DFT results

When the (0 0 1) face of Ti₅O₂ (C2/c, #15) (13.4 Å film) is calculated with HSE06 (remark: doubtful: it includes the strain energy of another functional's geometry), the surface energy per unit area is 2.2 J m⁻². When a nanosheet of Bi₂OS₂ (C2/m, #12) (1 layer) is calculated with HISS+SOC, the ionization potential (IP) is 6.2 eV. When the (1 1 0) face of Sn₆In₅ (C2/m, #12) (16.2 Å film) is calculated with PET-OMAD-S (machine-learned potential), the surface energy per unit area is 0.3 J m⁻². We ran PBEsol on the Ti(Ca) defect in BiPd₆Ca (P4/mmm, #123) (1 in 4) and found that its density of electronic states g(E) within roughly 0.4 eV on either side of the Fermi level is 0.497 states/eV per atom. When the (1 0 0) face of In₅Ti₂ (P4/mbm, #127) (9.9 Å film) is calculated with HSE06, the density of electronic states g(E) within roughly 0.2 eV on either side of the Fermi level is 0.586 states/eV per atom. We ran r²SCAN on NbZr₅C₆ (C2/m, #12) and found that its length of lattice vector a is 5.719 Å, its b is 9.902 Å, its c is 5.716 Å, its crystal density is 6.759 g/cm³, its average distance from each atom to its closest neighbor is 2.308 Å and its lattice angle β of the conventional cell is 109.5 deg. When the V(Mg)⁰ defect (6-fold site) in Bi₄Mg₅Sr (P3̄m1, #164) (40-atom cell, from the pure elements) is calculated with r²SCAN, the ΔE_f is 1.6 eV. When Ru₁₂RhPd (P2/m, #10) is calculated with SG4, the density of electronic states g(E) within roughly 0.4 eV on either side of the Fermi level is 1.073 states/eV per atom and the excess enthalpy over a mechanical mixture of R3̄m PdRu₆ and R3̄m RhRu₆ is 7.583 meV per atom. When A15 AuTa₃ is calculated with HSE12, the density of electronic states g(E) within roughly 0.4 eV on either side of the Fermi level is 0.793 states/eV per atom. When Er substituting for Ca in scheelite-type CaMoO4 (I41/a) (1 in 4) is calculated with PBEsol, the length of lattice vector a is 5.194 Å, the c is 11.24 Å, the mean dopant–neighbour distance over the 8 closest atoms is 2.389 Å and the relative change in mean atomic volume is -0.970 %. We ran GW (G0W0@PBEsol) on the V(Te)⁰ defect in AgScTe₂ (P4̄2₁m, #113) (32-atom cell) and found that its calculated largest gap near E_F is 1.204 eV and its calculated energy gap between occupied and unoccupied states is 1.204 eV. We ran PBEsol on the Lu(Zr) defect in cubic ZrN (1 in 27) and found that its density of electronic states g(E) within roughly 0.4 eV on either side of the Fermi level is 0.302 states/eV per atom.